Computed values

Calculations on an Ir_Ta center in AlTa2C MAX phase (space group #194) (1-in-16 replacement) with r²SCAN yield a lattice constant a of 3.080 Å, a lattice constant c of 13.82 Å, a mean distance from the doped site to its 3 nearest neighbours of 2.288 Å and a change in volume per atom of -0.671 %. With r2SCAN+D3(BJ), we obtain for an In_Sn center (next to 6 Se) in Sn2Ge2S3Se5 (space group #156) (1-in-6 replacement) a lattice constant a of 3.636 Å, a lattice constant c of 24.41 Å, a mean distance from the doped site to its 6 nearest neighbours of 2.697 Å and a change in volume per atom of 0.001 %. With r²SCAN, we obtain for Sn substituting for P in Zn2PN3 (space group Cmc21) (1 in 6) a lattice constant a of 9.441 Å, a lattice constant b of 5.489 Å, a lattice constant c of 5.032 Å, a mean distance from the doped site to its 4 nearest neighbours of 2.010 Å and a change in volume per atom of 4.057 %. Calculations on a Ga_Cu center (site 1 of 2) in kesterite-type CZTSe (1-in-8 replacement) with r²SCAN yield a lattice constant a of 5.748 Å, a lattice constant c of 11.46 Å, a mean distance from the doped site to its 4 nearest neighbours of 2.457 Å and a change in volume per atom of 2.438 %. With r²SCAN, we obtain for a Fe_Co center in Co8RhS8 (space group #139) (1-in-16 replacement) a lattice constant a of 6.937 Å, a lattice constant c of 9.813 Å, a mean distance from the doped site to its 4 nearest neighbours of 2.134 Å and a change in volume per atom of 0.025 %. With r²SCAN, we obtain for a Se_O center (next to 2 Si) in Bi2Si3O9 (space group #176) (1-in-18 replacement) a lattice constant a of 6.948 Å, a lattice constant c of 9.765 Å, a mean distance from the doped site to its 2 nearest neighbours of 2.241 Å and a change in volume per atom of 8.715 %. With r2SCAN+rVV10, we obtain for a Bi_Sn center (site 1 of 2) in Sn3TiS8 (space group #12) (1-in-6 replacement) a lattice constant a of 24.42 Å, a lattice constant b of 3.625 Å, a lattice constant c of 6.340 Å, a mean distance from the doped site to its 6 nearest neighbours of 2.668 Å and a change in volume per atom of 1.380 %. Calculations on ZnAu2F8 (space group P21/c) with HSE06 yield a lattice constant a of 5.565 Å, a lattice constant b of 5.881 Å and a lattice constant c of 11.04 Å. With r²SCAN, we obtain for Zn6Hf2Y (space group #191) a lattice constant a of 7.491 Å and a lattice constant c of 3.222 Å. Calculations on IrNb (space group #51) with r²SCAN yield a lattice constant a of 13.73 Å, a lattice constant b of 2.860 Å, a lattice constant c of 4.844 Å, a density of 14.93 g/cm³, a mean distance to the nearest neighbour of 2.767 Å and a shortest distance between two atoms of 2.759 Å. Measurements on IrNb (L1_0, P4/mmm) find a density of 15.2 g/cm³. With r²SCAN, we obtain for In3N2P (space group #9) a lattice constant a of 11.20 Å, a lattice constant b of 6.515 Å and a lattice constant c of 7.058 Å. Calculations on a P_S center (site 3 of 3) in Cd3MgS3Se (space group #6) (1-in-12 replacement) with r²SCAN yield a lattice constant a of 6.808 Å, a lattice constant b of 4.123 Å, a lattice constant c of 7.279 Å, a mean distance from the doped site to its 4 nearest neighbours of 2.507 Å and a change in volume per atom of 0.116 %. With r²SCAN, we obtain for Ge3Si11C2 (space group #1) a lattice constant a of 3.654 Å, a lattice constant b of 6.386 Å and a lattice constant c of 12.71 Å. With r²SCAN, we obtain for an In_Sn center in SnGe4 (space group #12) (1-in-6 replacement) a lattice constant a of 7.106 Å, a lattice constant b of 4.105 Å, a lattice constant c of 17.36 Å, a mean distance from the doped site to its 4 nearest neighbours of 2.686 Å and a change in volume per atom of -0.717 %. Calculations on a Bi_Te center (next to 1 Cd and 3 Zn) in ZnCdSeTe (space group #6) (1-in-8 replacement) with r²SCAN yield a lattice constant a of 7.111 Å, a lattice constant b of 4.260 Å, a lattice constant c of 7.583 Å, a mean distance from the doped site to its 4 nearest neighbours of 2.730 Å and a change in volume per atom of 0.411 %. With r²SCAN, we obtain for InCd2AgS4 (space group #8) a lattice constant a of 15.14 Å, a lattice constant b of 4.131 Å and a lattice constant c of 7.197 Å.